PBE0 predicts that Ga2CrN3 (space group C2/m) (remark: doubtful) has a computed E_g of 3.0 eV. PBEsol predicts that PdSi (palladium monosilicide) (space group P4/nmm) has a bulk modulus of 175 GPa.